baddeleyite-type HfO2, Sc_Hf, charge -1, no free-carrier scattering, 1e20 defects/cm³ / HSE06 (partly with r2SCAN force constants) + T-matrix and Boltzmann transport (remark: the same calculation in r2SCAN missed its lab check on dopants that give free carriers; the host's anharmonic force constants fit less well than usual) / average defect scattering rate of 1.5 THz phonons from mass contrast alone 0.57 ns⁻¹ / average defect scattering rate of 2 THz phonons from mass contrast alone 1.8 ns⁻¹ / average defect scattering rate of 3 THz phonons from mass contrast alone 11 ns⁻¹ / average defect scattering rate of 4 THz phonons from mass contrast alone 35 ns⁻¹ / average defect scattering rate of 6 THz phonons from mass contrast alone 49 ns⁻¹ / average defect scattering rate of 8 THz phonons from mass contrast alone 25 ns⁻¹
4H-CSi, Al_C, 4H polytype, hexagonal (h) C site, charge +1, 2 unpaired electrons, no free-carrier scattering, 1e20 defects/cm³ / r2SCAN + T-matrix and Boltzmann transport (remark: this method missed its lab check on dopants that give free carriers; leaves out scattering by the defect's spin or reorientation) / average defect scattering rate of 2 THz phonons from mass contrast alone 0.021 ns⁻¹ / average defect scattering rate of 3 THz phonons from mass contrast alone 0.11 ns⁻¹ / average defect scattering rate of 4 THz phonons from mass contrast alone 0.38 ns⁻¹ / average defect scattering rate of 6 THz phonons from mass contrast alone 2.5 ns⁻¹ / average defect scattering rate of 8 THz phonons from mass contrast alone 15 ns⁻¹ / average defect scattering rate of 12 THz phonons from mass contrast alone 11 ns⁻¹
zincblende AlP (F-43m, no. 216), Ti_Al, charge +1, no free-carrier scattering, 1e20 defects/cm³ / r2SCAN + T-matrix and Boltzmann transport (remark: this method missed its lab check on dopants that give free carriers) / average defect scattering rate of 1 THz phonons from mass contrast alone 0.021 ns⁻¹ / average defect scattering rate of 1.5 THz phonons from mass contrast alone 0.13 ns⁻¹ / average defect scattering rate of 2 THz phonons from mass contrast alone 0.51 ns⁻¹ / average defect scattering rate of 3 THz phonons from mass contrast alone 6.6 ns⁻¹ / average defect scattering rate of 4 THz phonons from mass contrast alone 28 ns⁻¹ / average defect scattering rate of 6 THz phonons from mass contrast alone 18 ns⁻¹
zinc-blende GeSi (F-43m), Ga on Ge's site, ordered model, charge -1, no free-carrier scattering, 1e20 defects/cm³ / HSE06 (partly with r2SCAN force constants) + T-matrix and Boltzmann transport (remark: the same calculation in r2SCAN missed its lab check on dopants that give free carriers; the real, disordered material conducts heat much less well) / average defect scattering rate of 0.5 THz phonons from mass contrast alone 1.5e-05 ns⁻¹ / average defect scattering rate of 1 THz phonons from mass contrast alone 0.00026 ns⁻¹ / average defect scattering rate of 1.5 THz phonons from mass contrast alone 0.0015 ns⁻¹ / average defect scattering rate of 2 THz phonons from mass contrast alone 0.0066 ns⁻¹ / average defect scattering rate of 3 THz phonons from mass contrast alone 0.10 ns⁻¹ / average defect scattering rate of 4 THz phonons from mass contrast alone 0.17 ns⁻¹
zincblende BP, O_P, charge +1, no free-carrier scattering, 1e20 defects/cm³ / r2SCAN + T-matrix and Boltzmann transport (remark: this method missed its lab check on dopants that give free carriers) / average defect scattering rate of 1.5 THz phonons from mass contrast alone 0.0079 ns⁻¹ / average defect scattering rate of 2 THz phonons from mass contrast alone 0.025 ns⁻¹ / average defect scattering rate of 3 THz phonons from mass contrast alone 0.13 ns⁻¹ / average defect scattering rate of 4 THz phonons from mass contrast alone 0.42 ns⁻¹ / average defect scattering rate of 6 THz phonons from mass contrast alone 2.5 ns⁻¹ / average defect scattering rate of 8 THz phonons from mass contrast alone 12 ns⁻¹
zincblende AlAs, Fe_Al, neutral, 5 unpaired electrons, 1e20 defects/cm³ / HSE06 (partly with r2SCAN force constants) + T-matrix and Boltzmann transport (remark: the same calculation in r2SCAN missed its lab check; leaves out scattering by the defect's spin or reorientation) / average defect scattering rate of 0.5 THz phonons from mass contrast alone 0.0024 ns⁻¹ / average defect scattering rate of 1 THz phonons from mass contrast alone 0.045 ns⁻¹ / average defect scattering rate of 1.5 THz phonons from mass contrast alone 0.31 ns⁻¹ / average defect scattering rate of 2 THz phonons from mass contrast alone 1.8 ns⁻¹ / average defect scattering rate of 3 THz phonons from mass contrast alone 13 ns⁻¹ / average defect scattering rate of 4 THz phonons from mass contrast alone 7.7 ns⁻¹
C (Fd-3m, no. 227), Sb_C, charge +1, no free-carrier scattering, 1e20 defects/cm³ / HSE06 (partly with r2SCAN force constants) + T-matrix and Boltzmann transport (remark: the same calculation in r2SCAN missed its lab check on dopants that give free carriers; from a small supercell, whose images affect the defect strongly) / average defect scattering rate of 4 THz phonons from mass contrast alone 6.2 ns⁻¹ / average defect scattering rate of 6 THz phonons from mass contrast alone 110 ns⁻¹ / average defect scattering rate of 8 THz phonons from mass contrast alone 950 ns⁻¹ / average defect scattering rate of 12 THz phonons from mass contrast alone 110 ns⁻¹ / average defect scattering rate of 16 THz phonons from mass contrast alone 61 ns⁻¹ / average defect scattering rate of 24 THz phonons from mass contrast alone 75 ns⁻¹
cubic AsB (F-43m, no. 216), Ni_B, charge -1, 2 unpaired electrons, no free-carrier scattering, 1e20 defects/cm³ / r2SCAN + T-matrix and Boltzmann transport (remark: this method missed its lab check on dopants that give free carriers; leaves out scattering by the defect's spin or reorientation) / average defect scattering rate of 1.5 THz phonons from mass contrast alone 0.10 ns⁻¹ / average defect scattering rate of 2 THz phonons from mass contrast alone 0.36 ns⁻¹ / average defect scattering rate of 3 THz phonons from mass contrast alone 2.8 ns⁻¹ / average defect scattering rate of 4 THz phonons from mass contrast alone 20 ns⁻¹ / average defect scattering rate of 6 THz phonons from mass contrast alone 18 ns⁻¹ / average defect scattering rate of 8 THz phonons from mass contrast alone 8.5 ns⁻¹
wurtzite ZnO (P63mc), Au on Zn's site, charge -1, Au relaxed off the site, no free-carrier scattering, 1e20 defects/cm³ / r2SCAN + T-matrix and Boltzmann transport (remark: this method missed its lab check on dopants that give free carriers; the longest shear waves are probably too slow) / average defect scattering rate of 0.5 THz phonons from mass contrast alone 0.054 ns⁻¹ / average defect scattering rate of 1 THz phonons from mass contrast alone 1.1 ns⁻¹
zinc-blende GaAs (F-43m), S on As's site, charge +1, no free-carrier scattering, 1e20 defects/cm³ / PBEsol (partly with r2SCAN force constants) + T-matrix and Boltzmann transport (remark: the same calculation in r2SCAN missed its lab check on dopants that give free carriers) / average defect scattering rate of 0.5 THz phonons from mass contrast alone 0.0050 ns⁻¹ / average defect scattering rate of 1 THz phonons from mass contrast alone 0.090 ns⁻¹ / average defect scattering rate of 1.5 THz phonons from mass contrast alone 0.65 ns⁻¹ / average defect scattering rate of 2 THz phonons from mass contrast alone 3.7 ns⁻¹ / average defect scattering rate of 3 THz phonons from mass contrast alone 12 ns⁻¹ / average defect scattering rate of 4 THz phonons from mass contrast alone 3.4 ns⁻¹
α-Ga2O3 (R-3c), Ti on Ga's site, charge +1, no free-carrier scattering, 1e20 defects/cm³ / HSE06 (partly with r2SCAN force constants) + T-matrix and Boltzmann transport (remark: the same calculation in r2SCAN missed its lab check on dopants that give free carriers) / average defect scattering rate of 1.5 THz phonons from mass contrast alone 0.024 ns⁻¹ / average defect scattering rate of 2 THz phonons from mass contrast alone 0.083 ns⁻¹ / average defect scattering rate of 3 THz phonons from mass contrast alone 0.55 ns⁻¹ / average defect scattering rate of 4 THz phonons from mass contrast alone 3.2 ns⁻¹ / average defect scattering rate of 6 THz phonons from mass contrast alone 10 ns⁻¹ / average defect scattering rate of 8 THz phonons from mass contrast alone 15 ns⁻¹
2H-AlN, Sn_Al, charge -1, no free-carrier scattering, 1e20 defects/cm³ / HSE06 (partly with r2SCAN force constants) + T-matrix and Boltzmann transport (remark: the same calculation in r2SCAN missed its lab check on dopants that give free carriers) / average defect scattering rate of 2 THz phonons from mass contrast alone 1.9 ns⁻¹ / average defect scattering rate of 3 THz phonons from mass contrast alone 17 ns⁻¹ / average defect scattering rate of 4 THz phonons from mass contrast alone 160 ns⁻¹ / average defect scattering rate of 6 THz phonons from mass contrast alone 140 ns⁻¹ / average defect scattering rate of 8 THz phonons from mass contrast alone 59 ns⁻¹ / average defect scattering rate of 12 THz phonons from mass contrast alone 69 ns⁻¹
cubic AsIn (F-43m, no. 216), Al_In, neutral, 1e20 defects/cm³ / HSE06 (partly with r2SCAN force constants) + T-matrix and Boltzmann transport (remark: the same calculation in r2SCAN missed its lab check) / average defect scattering rate of 0.5 THz phonons from mass contrast alone 0.031 ns⁻¹ / average defect scattering rate of 1 THz phonons from mass contrast alone 0.62 ns⁻¹ / average defect scattering rate of 1.5 THz phonons from mass contrast alone 5.9 ns⁻¹ / average defect scattering rate of 2 THz phonons from mass contrast alone 38 ns⁻¹
zinc-blende InP (F-43m), Bi on In's site, neutral, 1e20 defects/cm³ / PBEsol (partly with r2SCAN force constants) + T-matrix and Boltzmann transport (remark: the same calculation in r2SCAN missed its lab check; from a small supercell, whose images affect the defect strongly) / average defect scattering rate of 0.5 THz phonons from mass contrast alone 0.046 ns⁻¹ / average defect scattering rate of 1 THz phonons from mass contrast alone 1.7 ns⁻¹ / average defect scattering rate of 1.5 THz phonons from mass contrast alone 43 ns⁻¹ / average defect scattering rate of 2 THz phonons from mass contrast alone 16 ns⁻¹ / average defect scattering rate of 3 THz phonons from mass contrast alone 2.4 ns⁻¹
ZnInGaO4 (R3m), N on O's site, ordered model, (3 Ga + 1 Zn)-coordinated O site, charge -1, no free-carrier scattering, 1e20 defects/cm³ / PBEsol (partly with r2SCAN force constants) + T-matrix and Boltzmann transport (remark: the same calculation in r2SCAN missed its lab check on dopants that give free carriers; the real, disordered material conducts heat much less well) / average defect scattering rate of 0.5 THz phonons from mass contrast alone 5e-06 ns⁻¹ / average defect scattering rate of 1 THz phonons from mass contrast alone 7.6e-05 ns⁻¹ / average defect scattering rate of 1.5 THz phonons from mass contrast alone 0.00038 ns⁻¹ / average defect scattering rate of 2 THz phonons from mass contrast alone 0.0010 ns⁻¹ / average defect scattering rate of 3 THz phonons from mass contrast alone 0.0035 ns⁻¹ / average defect scattering rate of 4 THz phonons from mass contrast alone 0.014 ns⁻¹
cassiterite (O2Sn), As_Sn, charge +1, no free-carrier scattering, 1e20 defects/cm³ / HSE06 (partly with r2SCAN force constants) + T-matrix and Boltzmann transport (remark: the same calculation in r2SCAN missed its lab check on dopants that give free carriers) / average defect scattering rate of 1.5 THz phonons from mass contrast alone 0.11 ns⁻¹ / average defect scattering rate of 2 THz phonons from mass contrast alone 0.37 ns⁻¹ / average defect scattering rate of 3 THz phonons from mass contrast alone 2.6 ns⁻¹ / average defect scattering rate of 4 THz phonons from mass contrast alone 15 ns⁻¹ / average defect scattering rate of 6 THz phonons from mass contrast alone 26 ns⁻¹ / average defect scattering rate of 8 THz phonons from mass contrast alone 17 ns⁻¹
alpha-Al2O3 (R-3c, no. 167), Cd_Al, charge -1, no free-carrier scattering, 1e20 defects/cm³ / r2SCAN + T-matrix and Boltzmann transport (remark: this method missed its lab check on dopants that give free carriers) / average defect scattering rate of 2 THz phonons from mass contrast alone 0.95 ns⁻¹ / average defect scattering rate of 3 THz phonons from mass contrast alone 8.0 ns⁻¹ / average defect scattering rate of 4 THz phonons from mass contrast alone 66 ns⁻¹ / average defect scattering rate of 6 THz phonons from mass contrast alone 170 ns⁻¹ / average defect scattering rate of 8 THz phonons from mass contrast alone 80 ns⁻¹ / average defect scattering rate of 12 THz phonons from mass contrast alone 42 ns⁻¹
wurtzite GaN (P6_3mc, no. 186), Sc_Ga, neutral, 1e20 defects/cm³ / r2SCAN + T-matrix and Boltzmann transport (remark: this method missed its lab check) / average defect scattering rate of 1 THz phonons from mass contrast alone 0.0056 ns⁻¹ / average defect scattering rate of 1.5 THz phonons from mass contrast alone 0.029 ns⁻¹ / average defect scattering rate of 2 THz phonons from mass contrast alone 0.092 ns⁻¹ / average defect scattering rate of 3 THz phonons from mass contrast alone 0.51 ns⁻¹ / average defect scattering rate of 4 THz phonons from mass contrast alone 2.2 ns⁻¹ / average defect scattering rate of 6 THz phonons from mass contrast alone 18 ns⁻¹
alpha-BeO, Zn_Be, charge -2, no free-carrier scattering, 1e20 defects/cm³ / HSE06 (partly with r2SCAN force constants) + T-matrix and Boltzmann transport (remark: the same calculation in r2SCAN missed its lab check on dopants that give free carriers) / average defect scattering rate of 3 THz phonons from mass contrast alone 3.0 ns⁻¹ / average defect scattering rate of 4 THz phonons from mass contrast alone 16 ns⁻¹ / average defect scattering rate of 6 THz phonons from mass contrast alone 340 ns⁻¹ / average defect scattering rate of 8 THz phonons from mass contrast alone 120 ns⁻¹ / average defect scattering rate of 12 THz phonons from mass contrast alone 52 ns⁻¹ / average defect scattering rate of 16 THz phonons from mass contrast alone 74 ns⁻¹
β-N4Si3 (P6_3/m, no. 176), B_Si, charge -1, no free-carrier scattering, 1e20 defects/cm³ / HSE06 (partly with r2SCAN force constants) + T-matrix and Boltzmann transport (remark: the same calculation in r2SCAN missed its lab check on dopants that give free carriers; this method makes the pure crystal's conductivity far too high) / average defect scattering rate of 2 THz phonons from mass contrast alone 0.046 ns⁻¹ / average defect scattering rate of 3 THz phonons from mass contrast alone 0.30 ns⁻¹ / average defect scattering rate of 4 THz phonons from mass contrast alone 0.72 ns⁻¹ / average defect scattering rate of 6 THz phonons from mass contrast alone 3.9 ns⁻¹ / average defect scattering rate of 8 THz phonons from mass contrast alone 13 ns⁻¹ / average defect scattering rate of 12 THz phonons from mass contrast alone 22 ns⁻¹
MgO (Fm-3m, no. 225), Ca_Mg, neutral, 1e20 defects/cm³ / PBEsol (partly with r2SCAN force constants) + T-matrix and Boltzmann transport (remark: the same calculation in r2SCAN missed its lab check) / average defect scattering rate of 2 THz phonons from mass contrast alone 0.046 ns⁻¹ / average defect scattering rate of 3 THz phonons from mass contrast alone 0.28 ns⁻¹ / average defect scattering rate of 4 THz phonons from mass contrast alone 1.2 ns⁻¹ / average defect scattering rate of 6 THz phonons from mass contrast alone 17 ns⁻¹ / average defect scattering rate of 8 THz phonons from mass contrast alone 42 ns⁻¹ / average defect scattering rate of 12 THz phonons from mass contrast alone 12 ns⁻¹
cubic BN, Na_B, charge -2, no free-carrier scattering, 1e20 defects/cm³ / PBEsol (partly with r2SCAN force constants) + T-matrix and Boltzmann transport (remark: the same calculation in r2SCAN missed its lab check on dopants that give free carriers) / average defect scattering rate of 3 THz phonons from mass contrast alone 0.023 ns⁻¹ / average defect scattering rate of 4 THz phonons from mass contrast alone 0.078 ns⁻¹ / average defect scattering rate of 6 THz phonons from mass contrast alone 0.48 ns⁻¹ / average defect scattering rate of 8 THz phonons from mass contrast alone 2.0 ns⁻¹ / average defect scattering rate of 12 THz phonons from mass contrast alone 25 ns⁻¹ / average defect scattering rate of 16 THz phonons from mass contrast alone 56 ns⁻¹
Si-I, Se_Si, charge +2, no free-carrier scattering, 1e20 defects/cm³ / HSE06 (partly with r2SCAN force constants) + T-matrix and Boltzmann transport (remark: the same calculation in r2SCAN missed its lab check on dopants that give free carriers; from a small supercell, whose images affect the defect strongly) / average defect scattering rate of 1 THz phonons from mass contrast alone 0.093 ns⁻¹ / average defect scattering rate of 1.5 THz phonons from mass contrast alone 0.57 ns⁻¹ / average defect scattering rate of 2 THz phonons from mass contrast alone 2.5 ns⁻¹ / average defect scattering rate of 3 THz phonons from mass contrast alone 57 ns⁻¹ / average defect scattering rate of 4 THz phonons from mass contrast alone 87 ns⁻¹ / average defect scattering rate of 6 THz phonons from mass contrast alone 43 ns⁻¹